Crystal  Space group  Case  Functional  O surface-atom displacement along the outward normal, referenced to the slab center [angstrom]  Na surface-atom displacement along the outward normal, referenced to the slab center [angstrom]
(010) NaUP3O11 surface  P2_1/c  outermost layer NaO, subsurface 2 O  r²SCAN  -0.08  -0.42